First-principles data

With SCAN, we obtain for monoclinic MgAgInSe2S [Cm] a direction-averaged hole mass m_h (harmonic mean) of 0.895 m_e.